First-principles data

DFT-PBEsol run on Pt3NiGe2Si2 (Pm), ε_[001] = -2.4%, uniaxial finished: density of states within about 0.4 eV of the Fermi level = 0.274 states/eV per atom, energy relative to the unstrained cell = 4.120 meV/atom, uniaxial stress, positive in tension = -3.783 GPa
DFT-PBEsol run on Cd7S5Se2 (R3m) finished: formation energy = -0.60 eV per atom